First-principles data

Task: estimate the r2SCAN+rVV10 result for a Cl atom (in Cl3Ti; bonded to Ti; one of 3 alike) of the adsorbed product of the step TiCl4 → TiCl3* + Cl* on bare Au(111) (coverage 0.86 per nm²) (remark: the real surface's full reconstruction is left out; the product may have lower forms).
Answer: bond distance R(Cl–Ti) 2.19 Å and height h above the top non-H atom of the adsorbate-free slab 3.2 Å

Q: What does r2SCAN+rVV10 give for a Cl atom (bonded to Ti, and to 2 Hf of the surface) of intact adsorbed TiCl4 on amorphous HfO2 surface at a coverage of 6.7 F atoms per nm² (adsorbed at an areal density of 0.84/nm²) (remark: one small patch, and a learned potential made the glass; the surface is metastable, as it has a lower form; a bond of the surface opens)?
A: The bond distance R(Cl–Ti) is 2.48 Å, the closest Cl–Hf contact distance to the surface is 2.62 Å, the longest Cl–Hf bond length to the surface is 2.89 Å and the height h above the top non-H atom of the adsorbate-free slab is -1.4 Å.